DFT results

Crystal	Case	Theory	Remark	Result
free pair of neutral arsenic and gold atoms	energies in the center-of-mass system, collision at zero impact parameter, lowest state found	scalar-relativistic r2SCAN	not checked against measurements	distance of closest approach r0 at E = 1000 eV 0.684 Å; distance of closest approach r0 at E = 3000 eV 0.505 Å
free pair of neutral boron and copper atoms	energies in the center-of-mass system, collision at zero impact parameter, lowest state found	scalar-relativistic CCSD(T)	not checked against measurements	distance of closest approach r0 at E = 1 eV 1.381 Å; distance of closest approach r0 at E = 3 eV 1.296 Å; distance of closest approach r0 at E = 10 eV 1.124 Å; distance of closest approach r0 at E = 30 eV 0.910 Å; distance of closest approach r0 at E = 100 eV 0.688 Å; distance of closest approach r0 at E = 300 eV 0.508 Å